| crystal | symmetry | system | functional | remark | result | lab value |
|---|---|---|---|---|---|---|
| Hf₃Sc(0001) surface | P6₃/mmc | d_slab = 5.0 Å | GGA-PBE | - | surface energy γ 1.54 J/m^2 | - |
| alpha-Rh₂O₃ | - | - | rVV10 | - | calculated width of the largest electronic gap close to EF 0.638 eV; calculated E_gap (HOMO-LUMO) 0.638 eV | band gap 1.4 eV (I) |
| Mg2VBr6 | P-31m | Mn substituting for Mg, 1 in 6 | GGA-PBEsol | - | total magnetization of the cell 14 Bohr magnetons; largest local magnetic moment (spin contribution) 4.360 Bohr magnetons | - |
| aurostibite (AuSb₂) | - | (0 0 1)-oriented surface, d_slab = 13.3 Å | GGA-PBEsol | - | WF 4.46 eV | - |
| TiZrNiCoO₆ | R3 | - | rigid-ion Morse (force field) | - | incompressibility 155 GPa | - |
| Cu₂Sc₂Sr₃O₅S₂ | I4/mmm | As replacing S (AsS), on 1 of 4 sublattice sites | vdW-DF-C09 | doubtful | total magnetization of the cell 0.000 Bohr magnetons; largest local magnetic moment (spin contribution) 0.000 Bohr magnetons | - |
| HgCd₃STe₂Se | Cm | - | PET-OMat-S+D3(BJ) (machine-learned potential) | - | volume per atom 30.7 Å³ per atom | - |
| SnGeBiSb₃Se₈ | - | two-dimensional structure | LDA | - | calculated energy gap 0.00 eV | - |
| ZnMg₂O₃(0 1 0) surface | Immm | d_slab = 8.6 Å | PBE+D3(BJ) | - | calculated energy gap 2.34 eV | - |
| Nb₄Zr₃HfN₈ | P-6m2 | - | PET-MAD-S 1.6 (machine-learned potential) | - | formation energy per atom -1.66 eV atom⁻¹ | - |
| Mg₈As₄Br₃Cl | R-3m | - | SevenNet-0 (machine-learned potential) | - | elastic constant C11 68.54 GPa; elastic constant C12 42.78 GPa; elastic constant C13 20.56 GPa; elastic constant C33 76.17 GPa; elastic constant C44 -6.74 GPa; highest zone-center phonon frequency of the computed cell 246.7 1/cm | - |
| Al₃Co₂ | C2/m | - | GGA-PBEsol | - | formation energy per atom -0.37 eV atom⁻¹ | - |
| NbHf₃N₄ | Pm-3m | neutral Hf-on-Nb antisite (HfNb), 32 atoms per supercell | GGA-PBE | - | average outward displacement of the defect's nearest neighbors -0.035 Å; largest host-atom relaxation distance 0.035 Å | - |
| MnBi2Se2Te2 | R3m | sheet, 2 layers | PBE+D3(BJ) | doubtful | EA 4.97 eV | - |
| orthorhombic NiGe(1 0 0) surface | - | d_slab = 7.9 Å | GGA-PBE | - | WF 4.67 eV | - |
| Si₉Ge₃N₁₆ | P1 | O replacing N (ON) (site 3 of 16), on 1 of 16 sublattice sites | r2SCAN+D3(BJ) | doubtful: it includes the strain energy of another functional's geometry | ΔE_sub 1.29 eV | - |
| MoWO₄ | Cmmm | - | r²SCAN | - | average DOS within approximately ±0.4 eV of the Fermi level 0.323 states/eV per atom | - |
| PtAu | P-6m2 | (11-20) surface, 7.0 Å film | r²SCAN | - | WF 5.07 eV | - |
| Al3In5N8 | Cm | - | GGA-PBE | - | mass density 5.768 g cm⁻³; mean nearest-neighbour distance 1.987 Å; lattice parameter a 11.82 Å; lattice constant b 6.786 Å; c-axis lattice parameter 5.508 Å; conventional-cell β 90.27 deg | - |
| MoSi₄C₅ | R3m | - | PET-MAD-S 1.6 (machine-learned potential) | - | GH 133.6 GPa; modulus of elasticity (Hill average) 329.8 GPa; elastic constant C11 413.1 GPa; elastic constant C12 116.1 GPa; elastic constant C13 85.09 GPa; elastic constant C33 465.1 GPa | - |
| MoIn₂O₆(0 0 1) surface | P4₂/mnm | d_slab = 9.6 Å | GGA-PBE | - | EA 3.42 eV | - |
| BiSbTe₃ | R3m | two-dimensional structure, 1L | optB86b-vdW | - | EA 4.38 eV | - |
| Co2Ni2GeSi3 | Pm | - | LDA | - | volume per atom 11.6 Å³ per atom | - |
| ZnYSiN₃ | Cc | - | revPBE | doubtful | hole effective mass (harmonic mean over directions) 1.564 mₑ | - |
| WMo₃Se₂Te₆ | Pmm2 | - | GGA-PBE | doubtful | hole effective mass (harmonic mean over directions) 0.725 mₑ | - |
| TiGeSi(0 0 1) surface | C2/c | d_slab = 8.6 Å | vdW-DF2 | doubtful: it includes the strain energy of another functional's geometry | surface energy γ 1.17 J/m^2 | - |
| SnSi₂Ge₃ | P2 | - | GGA-PBEsol | - | lattice parameter a 5.737 Å; lattice constant b 5.747 Å; c-axis lattice parameter 9.030 Å | - |
| spinel Hf₃N₄ | - | - | PET-OMat-S+D3(BJ) (machine-learned potential) | - | formation energy per atom -1.81 eV atom⁻¹ | - |
| Al2CTe | R3m | (11-20) surface, 7.2 Å film | SevenNet-l3i5 (machine-learned potential) | - | surface energy γ 0.57 J/m^2 | - |
| HfZr7N8 | C2/m | - | r²SCAN | - | lattice parameter a 11.22 Å; lattice constant b 6.481 Å; c-axis lattice parameter 5.601 Å | - |
| Zr2TaNbN4 | Pmm2 | Hf substituting for Nb, 1 in 4 | r²SCAN | doubtful: two programs disagree under PBEsol | ΔE_sub -1.20 eV | - |
| TaTiSi₄(1 1 0) surface | F222 | d_slab = 8.3 Å | PET-OMat-S (machine-learned potential) | - | surface energy γ 2.33 J/m^2 | - |